| compound | system | functional | remark | result |
|---|---|---|---|---|
| Ni grown on Ni(111) by thermal ALD with Ni(CH2CHCH2)Cp as the precursor and HCHO as the co-reactant | doses: 10 Pa for 2 s then 100 Pa for 10 s, with 5 s purges | a mean-field microkinetic model on RPBE//rev-vdW-DF2 (worse than guessing on published processes) | this model missed its lab check; the model has no sink for the precursor's carbon, so any that stays limits growth; no growth of Ni, with solid C favoured; that may be false, as this functional puts deposition too far uphill | net Ni growth per cycle (100 °C) 0.00 atoms/nm² |
| thermal ALD of Ni2Si on Ni-terminated δ-Ni2Si(100) (axes b < a < c) from Ni(Me-amd)2, then SiH4, then H2 | doses: 10 Pa for 2 s then 100 Pa for 10 s then 100 Pa for 10 s, with 5 s purges, Me-amd: N,N'-dimethylacetamidinate | a mean-field microkinetic model on optB88-vdW//rev-vdW-DF2 (worse than guessing on published processes) | this model missed its lab check; growth from the precursor alone may be false; the precursor already loosens a ligand as it lands; the model has no sink for the precursor's carbon, so any that stays limits growth; saturation is unsure, as dense layers rebuild the surface; unlimited, CVD-like growth from an endless supply of gas, off the film's composition | net Ni growth per cycle (100 °C) 500 atoms/nm²; net Si growth per cycle (100 °C) 1000 atoms/nm² |